DFT results

low-density a-InGaZnO4 (ρ = 5.53 g/cm³), Ga atom (bonded to 4 O at 1.81 to 1.88 Å), undefected host, quenched structure no. 6
functional: r2SCAN with semicore states
remark: such values missed their lab check; a learned potential made the glass; the sign means little, as η is near 1
quadrupole coupling C_Q of ⁷¹Ga: -8.3 MHz